Calculated properties

1. Be2BiI (space group P3m1), (11-20) face, film 4.1 angstroms in thickness: r²SCAN (remark: doubtful: the cells may differ in a second way, such as a distortion that only some of them made, so their differences needn't come from the stated change) ionisation energy 5.38 eV